First-principles data

crystal	symmetry	system	method	remark	result	experimental value
InAlAsSb	Pmm2	-	PBE	-	calculated E_LUMO − E_HOMO 0.050 eV	-
ordered Ga0.5Al0.5As	P2/m	point defect Ge_As (next to 1 Al, 1 As and 2 Ga), 1 out of 16	PBE	-	calculated E_LUMO − E_HOMO 0.000 eV	-
TiGeSi(001)	C2/c	8.6 Å slab	MACE-MPA-0 (machine-learned potential)	-	surface energy per unit area 1.48 J/m²	-
TaWSe4	P-6m2	point defect S_Se (next to 3 W), 1 out of 16	PBE+D3(BJ)	-	DOS near EF (about ±0.4 eV) 0.363 states/eV per atom	-
LaCo2B2	I4/mmm	-	vdW-DF2	-	DOS near EF (about ±0.2 eV) 0.432 states/eV per atom	-
InGaPSb(11-20)	P3m1	6.4 Å slab	PBE	-	surface energy per unit area 0.25 J/m²	-
rock-salt YSb	Fm-3m	(001) surface, 6.1 Å film	PBEsol	-	surface energy per unit area 0.63 J/m²	-
KH2OBrCl2	Pc	-	PBEsol	-	mean Br–neighbor distance (2 nearest neighbors) 2.399 angstrom; mean Cl–neighbor distance (2 nearest neighbors) 2.269 angstrom	-
BaSrHfTiO6	F-43m	neutral Sr-on-Hf antisite, 40-atom cell, from the pure elements	PBE	-	defect formation enthalpy ΔHf 8.49 eV	-
CoPtNi(010)	Imm2	3.6 Å slab	vdW-DF-cx	-	calculated band gap 0.00 eV	-
FePtAs	P-62m	-	PBEsol	-	DOS near EF (about ±0.4 eV) 1.008 states/eV per atom; degree of spin polarisation around EF -59.04 %; maximum local spin moment 2.602 μB	-
Pt2GeSi	P21/m	(010) surface, 3.7 Å film	PBE	-	avg. NN distance rNN 2.457 angstrom; extent of the slab's atomic coordinates along the surface normal 3.016 angstrom; minimum nearest-neighbour distance 2.420 angstrom	-
Ag2Cu3Al5	C2/m	(010) surface, 6.2 Å film	PBE+D3(BJ)	-	electron work function 4.59 eV	-
YScInN3	C2/m	(100) surface, 14.7 Å film	r2SCAN	-	ionization potential 3.23 eV	-
HfTi2N3	I4/mmm	-	PBEsol	-	B0 286 GPa	-
lithium metaborate (LiBO2)	I-42d	(110) slab, 6.0 Å slab	PW91	doubtful: it includes the strain energy of another functional's geometry	surface energy per unit area 0.68 J/m²	-
InAlP2	P-4m2	(100) surface, 18.0 Å film	HSE06@PBE	-	CBM depth below vacuum 3.97 eV	-
Cd2SnSe3	P-3m1	point defect Li_Sn, 1 out of 4	PBEsol	-	DOS near EF (about ±0.4 eV) 0.159 states/eV per atom	-
ordered CuI0.25Cl0.75	R3m	point defect Te_I, ε_biaxial = -1%, strain plane (111) in the ordered-cell basis, doping level 1/4	LDA	-	calculated widest band gap in the vicinity of the Fermi level 0.464 eV; calculated E_LUMO − E_HOMO 0.000 eV	-
Hf2Pd	I4/mmm	(110) surface, 6.9 Å film	PBE	-	electron work function 3.88 eV	-
D022 niobium trialuminide	-	point defect Pb_Al (site 2 of 2), 1 out of 27	revTPSS	doubtful: the average over energy may be far from the value at the Fermi level itself, and can even change the other way	DOS near EF (about ±0.4 eV) 0.165 states/eV per atom	-
InGa2N3	P63mc	point defect v_In^{×}, 36-atom simulation cell, with respect to the elemental phases	PBE	doubtful: it includes the strain energy of another functional's geometry	defect formation enthalpy ΔHf 5.41 eV	-
Cu2Al3	R-3m	-	r2SCAN+D3(BJ)	-	DOS near EF (about ±0.2 eV) 0.300 states/eV per atom	-
Ta4V(010)	Fmmm	6.9 Å slab	PBEsol	-	avg. NN distance rNN 2.709 angstrom; extent of the slab's atomic coordinates along the surface normal 4.526 angstrom; minimum nearest-neighbour distance 2.575 angstrom	-
LuScSiGeO7	P1	-	r2SCAN	-	harmonic average of the effective mass of holes over crystal directions 2.591 m0	-
TlIn2P3(11-20)	P3m1	4.2 Å slab	PBE	-	CBM depth below vacuum 3.52 eV	-
InGa4AlSb6	Pm	-	SevenNet-0 (machine-learned potential)	-	arithmetic mean of the Voigt and Reuss shear moduli 14.96 GPa; E_VRH 39.97 GPa; largest normal-mode wavenumber at the simulation cell's Brillouin-zone center 286.8 cm^-1; mixing energy relative to In5AlSb6 and Ga5AlSb6 in the Pm structure 3.237 meV per atom	-
La2Sc8AlInN12	C2/m	-	MACE-MPA-0 (machine-learned potential)	-	B0 167 GPa	-
TaWN2(11-20)	P-6m2	4.3 Å slab	PBE	-	calculated band gap 0.00 eV	-
LiNiP2O7	C2	point defect Li_P^{×}, 33-atom supercell	PBEsol	-	DOS near EF (about ±0.4 eV) 0.292 states/eV per atom; degree of spin polarisation around EF -44.95 %; total spin moment ms of the cell 5.002 μB; maximum local spin moment 1.011 μB	-
ordered Ta0.5Nb0.5Al3	C2/m	-	SCAN	-	DOS near EF (about ±0.4 eV) 0.138 states/eV per atom	-
ordered Hf0.5Ti0.5O2	P2/c	-	HSEsol	-	calculated band gap 4.37 eV	Hf0.5Ti0.5O2 (orthorhombic, Pbcn): optical gap = 3.42 eV (film, annealed, indirect allowed transition, XPS Hf:Ti 0.38:0.62, optical absorption)